{"formula": "(0001)-oriented AlN with NH2 (θ = 0.75) and NH3 (θ = 0.25) on separate top Al atoms, after F-for-NH2 substitution at an areal density of 1.0 × 10¹⁴ cm⁻²", "case": "reaction NH2(surface) + HF(g) → F(surface) + NH3(g), 1.00 nm² cell", "xc": "HSE06//r²SCAN+rVV10", "remark": "not checked against measurements; the polar slab has an unscreened field", "average reaction energy from zero to this coverage [eV]": -1.76}